Computed values

Sc4Ga3Sn in Pmm2 | r2SCAN | EFG Vzz (Sn): -8.97 ×10²¹ V/m² | η of the EFG at Sn: 0.08